Calculated properties

[optB88-vdW//rev-vdW-DF2] atomic H adsorbed on Ni/Si-terminated NiSi(111) precovered with 1.3 iPr-amd per nm², 1.54 nm² cell, iPr-amd: N,N'-diisopropylacetamidinate (remark: the same calculation in rev-vdW-DF2 missed its lab check on clean surfaces; the clean surface's cell may differ in width): adsorption energy difference from the bare surface (positive if weaker) = 0.03 eV
[RPBE//rev-vdW-DF2] SiCl4 adsorbed on silicon-terminated IrSi(011) (lattice axes b < a < c) with a precoverage of 19.1 Ir per nm², A = 1.57 nm² (remark: the same calculation in rev-vdW-DF2 missed its lab check on clean surfaces; the surface itself rearranges; it binds differently on the clean surface): adsorption energy difference from the bare surface (positive if weaker) = 0.00 eV
[RPBE//rev-vdW-DF2] N2 adsorbed on Rh(111) precovered with 1.9 acac per nm², 1.57 nm² cell, acac: acetylacetonate (remark: the same calculation in rev-vdW-DF2 missed its lab check on clean surfaces; the clean surface's cell may differ in width): adsorption energy difference from the bare surface (positive if weaker) = 0.11 eV
[r²SCAN+rVV10//rev-vdW-DF2] Al(CH3)3 on Al/Sc-terminated Al3Sc(111) in the presence of preadsorbed iodine (5.2 × 10¹⁴ atoms/cm²), A = 1.16 nm² (remark: the same calculation in rev-vdW-DF2 missed its lab check on clean surfaces; it binds differently on the clean surface): adsorption energy difference from the bare surface (positive if weaker) = 0.50 eV
[optB88-vdW//rev-vdW-DF2] CH3 adsorbed on Al-terminated RuAl(100) precovered with 3.1 (Cp) per nm², 1.61 nm² cell (remark: the same calculation in rev-vdW-DF2 missed its lab check on clean surfaces; the clean surface's cell may differ in width): adsorption energy difference from the bare surface (positive if weaker) = 0.37 eV
[RPBE//rev-vdW-DF2] N2O on the (0001) surface of ruthenium precovered with 9.8 CO species per nm², A = 1.02 nm² (remark: the same calculation in rev-vdW-DF2 missed its lab check on clean surfaces; an adsorbed state may be short-lived): adsorption energy difference from the bare surface (positive if weaker) = 0.32 eV
[rev-vdW-DF2] NH3 on Cp-precovered Mo(321) (2.4 Cp/nm²), A = 1.67 nm² (remark: this method missed its lab check on clean surfaces; the layer has a lower arrangement that the search missed; the clean surface's cell may differ in width): adsorption energy difference from the bare surface (positive if weaker) = 0.50 eV
[RPBE//rev-vdW-DF2] Co(CO)3(NO) adsorbed on Co/Si-terminated CoSi(100) precovered with 12.8 H per nm², 1.17 nm² cell (remark: the same calculation in rev-vdW-DF2 missed its lab check on clean surfaces; the layer rearranges into a higher form than its reference, and a lower one may exist; an adsorbed state may be short-lived; it may split as it lands; a pose with a barely broken bond is lower): adsorption energy difference from the bare surface (positive if weaker) = 1.64 eV
[optB88-vdW//rev-vdW-DF2] SiH3SiHSiH3 adsorbed on Si-terminated TaSi2(10-12) precovered with 15.7 F per nm², A = 1.53 nm² (remark: the same calculation in rev-vdW-DF2 missed its lab check on clean surfaces; the surface itself rearranges; the layer rearranges into a lower form than its reference; an adsorbate has partly split; an adsorbed state may be short-lived; the search may have missed a lower arrangement of the layer; may include a further rebuilding of the surface): adsorption energy difference from the bare surface (positive if weaker) = 0.92 eV
[r²SCAN+rVV10//rev-vdW-DF2] Co(CO)(NO) on Al/Co-terminated CoAl(110) in the presence of preadsorbed oxygen (11.0 × 10¹⁴ atoms/cm²), A = 0.91 nm² (remark: the same calculation in rev-vdW-DF2 missed its lab check on clean surfaces; the surface itself rearranges; the energy of spin polarization is rev-vdW-DF2's; a ligand is bound by another atom than usual; the slab's lower magnetic state isn't used): adsorption energy difference from the bare surface (positive if weaker) = 0.96 eV
[rev-vdW-DF2] AlH(CH3)2 adsorbed on the Cp-precovered, Al/Ni-terminated NiAl(110) surface (2.4 Cp/nm²), A = 1.64 nm² (remark: this method missed its lab check on clean surfaces; the layer rearranges into a higher form than its reference, and a lower one may exist; the search may have missed a lower arrangement of the layer; the clean surface's cell may differ in width): adsorption energy difference from the bare surface (positive if weaker) = 0.04 eV
[r²SCAN+rVV10//rev-vdW-DF2] Cu(hfac)(cod) adsorbed on Al-terminated θ-CuAl2(001) precovered with 15.9 Al per nm², 1.83 nm² cell, cod: 1,5-cyclooctadiene, hfac: hexafluoroacetylacetonate (remark: the same calculation in rev-vdW-DF2 missed its lab check on clean surfaces; the surface itself rearranges; a bond is so stretched that an adsorbate may be little more than its pieces; an adsorbed state may be short-lived; it may split as it lands; the clean surface was searched harder than the layer): adsorption energy difference from the bare surface (positive if weaker) = 0.19 eV
[optB88-vdW//rev-vdW-DF2] SiH2Cl2 adsorbed on Si-terminated Mo3Si(110) precovered with 14.8 F per nm², A = 1.35 nm² (remark: the same calculation in rev-vdW-DF2 missed its lab check on clean surfaces; the surface itself rearranges; the layer rearranges into a lower form than its reference; it may split as it lands; an adsorbed state may be short-lived; may include a further rebuilding of the surface; it binds differently on the clean surface): adsorption energy difference from the bare surface (positive if weaker) = 0.98 eV
[RPBE//rev-vdW-DF2] SiH2I2/CH2CHCH2-covered δ-Ni2Si(100) (b < a < c, Ni-terminated, 2.9 CH2CHCH2/nm²), A = 1.05 nm² (remark: the same calculation in rev-vdW-DF2 missed its lab check on clean surfaces; the layer rearranges into a higher form than its reference, and a lower one may exist; it may split as it lands; an adsorbate has partly split; an adsorbed state may be short-lived): adsorption energy difference from the bare surface (positive if weaker) = 1.30 eV
[r²SCAN+rVV10//rev-vdW-DF2] SiH3N(CH3)2 adsorbed on Si-terminated C54-TiSi2(111) precovered with 3.9 (Cp) per nm², A = 1.82 nm² (remark: the same calculation in rev-vdW-DF2 missed its lab check on clean surfaces; it may split as it lands; an adsorbed state may be short-lived; the layer has a lower arrangement that the search missed; the clean surface's cell may differ in width; it binds differently on the clean surface): adsorption energy difference from the bare surface (positive if weaker) = 0.67 eV
[RPBE//rev-vdW-DF2] MoCl5 adsorbed on Si-terminated tetragonal MoSi2(112) precovered with 3.2 N(CH3)2 per nm², 1.24 nm² cell (remark: the same calculation in rev-vdW-DF2 missed its lab check on clean surfaces; an adsorbed state may be short-lived): adsorption energy difference from the bare surface (positive if weaker) = 2.08 eV
[rev-vdW-DF2] Ir(CH2CHCH2)3 on the (111) surface of iridium precovered with 5.6 NH species per nm², A = 1.61 nm² (remark: this method missed its lab check on clean surfaces; the layer has a lower arrangement that the search missed; the search may have missed a lower arrangement of the layer; it binds differently on the clean surface): adsorption energy difference from the bare surface (positive if weaker) = 0.58 eV